{"formula": "brookite TiO2 with 2 Ga substituting for Ti and 1 O vacancy per 8 formula units", "case": "most stable configuration found, fully relaxed cell", "xc": "r2SCAN+rVV10", "remark": "this method missed its lab check; these methods wrongly put other TiO2 phases below rutile; the brookite cell's phonons weren't tested", "total-energy difference (this phase minus rutile) [meV per formula unit]": -12.3}
{"formula": "alpha-quartz silicon(IV) oxide", "case": "defect pair of the copper interstitial and a carbon-for-silicon substitution, charge +2, spin 1/2, about C1 symmetry, nucleus: O with 1 Si at 1.61 Å and 1 Cu at 1.80 Å, 1.8 Å from the atom with the most spin", "xc": "DD-PBE0 on HSE06 geometries", "remark": "the sign means little, as η is near 1", "oxygen-17 quadrupole coupling constant (QCC) [MHz]": -4.01}
{"formula": "amorphous carbon hydrogenated to 36 at.% H (model composition C96H54)", "case": "reaction C=C + H2O → C(OH)-CH of one molecule with one C=C bond, at one 1.34 Å bond picked as typical, with the attacked C bonded to 1 H and 2 C, and the double bond's other C to 1 H and 2 C at angles of 119° and 121° to the bond", "xc": "r2SCAN+rVV10", "remark": "the glass is a bond-switching model", "zero-point shift in the energy of the molecular precursor state at the bond (free gas and empty glass as reference) [eV]": 0.09, "zero-point energy (ZPE) contribution to the transition state energy, referenced to the isolated molecule and the empty glass [eV]": -0.02, "zero-point energy correction to the reaction energy (relative to the free gas and the empty glass) [eV]": 0.21}
{"formula": "TiN(111) capped by 1 ML O in the next-layer N positions, with one in three O bearing H", "case": "reaction O-H* + Ru(chd)(CO)3 → O-Ru(CO)3(chd·H)* (Ru(chd)(CO)3 = tricarbonyl(1,3-cyclohexadiene)ruthenium), A = 0.93 nm² per cell", "xc": "rev-vdW-DF2//r2SCAN+rVV10", "remark": "not checked against measurements", "reaction energy from the separated reactants to the adsorbed products [eV]": -0.37}
{"formula": "bare Mo(110) slab", "case": "O atom (bonded to S, and to Mo of the surface; one of 2 alike) of intact adsorbed MeSO3H, 0.89 nm⁻² coverage", "xc": "r2SCAN on r2SCAN+rVV10 geometries", "remark": "at best metastable, as a reacted form is lower", "ground-state QTAIM charge of O [e]": -1.35, "Bader charge on core-ionised O, counting the hole's positive charge [e]": -0.81, "Bader electrons gained by the adsorbate upon core-hole creation (overestimates the charge transfer)": 0.47}
{"formula": "TiN(100) (bare) versus OH-terminated a-SiO2 at 4.1 per nm²", "case": "initial uptake of ZrCl4 after the inhibitor (dimethylamino)trimethylsilane (100 Pa; a full layer wherever it stays), precursor pressure of 10 Pa", "xc": "transition-state theory on rev-vdW-DF2//r2SCAN+rVV10 (no better than guessing on published processes)", "remark": "this method missed its lab check on sticking probabilities; first steps on ideal surfaces, not a film's selectivity; one patch of a glass that a learned potential made; the slab has a lower form; this approach missed its lab check on selectivity; uptake on SiO2 may be too high; uptake on TiN(100) may be too high", "lg of the uptake rate on TiN(100) relative to that on SiO2, at 150 °C": 15.2, "lg of the uptake rate on TiN(100) relative to that on SiO2, at 250 °C": 13.4}
{"formula": "wurtzite AlN with Ga on 16.7% of the cation sites", "case": "stress-free, one quasi-random Al40Ga8N48 cell", "xc": "r2SCAN+rVV10", "a-axis length [Å]": 3.115, "unit-cell dimension along the c axis [Å]": 5.012}
{"formula": "CH2-bridged OSG (SiCOH) with CH2 at 25% of the bridging sites (modeled as Si32C16O48H32)", "case": "one CH4 molecule, transition structure at the bottleneck site of one cell, centred 1.76 Å from the nearest atom of the original gas-free glass, encircled by 8 Si, 3 C and 5 O ring atoms, nearest contact hydrogen to hydrogen at 1.90 Å", "xc": "r2SCAN+rVV10", "remark": "the glass is a bond-switching model", "atoms-in-molecules (AIM) net molecular charge [e]": 0.00, "maximum bond length in the molecule [Å]": 1.093, "displacement of the most displaced atom of the amorphous host [Å]": 1.34, "glass strain energy [eV]": 0.56}